formula, space group, theory, net magnetization [μB/atom]
YSbSe, I4/mmm, r2SCAN+rVV10, 0.00
Pd5As, C2/m, r2SCAN, 0.00
AlGaCu2O4, C2/m, HSE06, 0.00
MgRhIrSi2, P4/nmm, r2SCAN, 0.00